Simulation summary

- orthorhombic SnO (Pmn2_1, no. 31), +0.5% biaxial strain in the (010) plane: PBE+D3(BJ) a 3.367 angstrom, b lattice parameter 5.710 angstrom, lattice constant c 3.887 angstrom, crystallographic density Dx 5.986 g/cm³, average distance from each atom to its closest neighbor 2.152 angstrom, shortest center-to-vertex distance in the O coordination polyhedron 2.152 angstrom [expt.: unstrained SnO (tetragonal, P4/nmm): density 6.45 g/cm³ (298 K)]
- orthorhombic ordered W0.5Mo0.5O3 (Cmm2, no. 35), started as Cmm2 (form 1): DFT-r2SCAN formation energy from the elements -2.21 eV atom⁻¹
- orthorhombic Pt4Pd2GeSi2 (Immm, no. 71), -1.5% uniaxial strain along [010]: DFT-r2SCAN a 3.978 angstrom, b lattice parameter 3.902 angstrom, lattice constant c 18.30 angstrom, crystallographic density Dx 13.12 g/cm³, average distance from each atom to its closest neighbor 2.464 angstrom, shortest center-to-vertex distance in the Ge coordination polyhedron 2.545 angstrom
- orthorhombic ordered InCl0.5Br0.5 (Amm2, no. 38): DFT-PBE volume per atom 32.9 Å³ per atom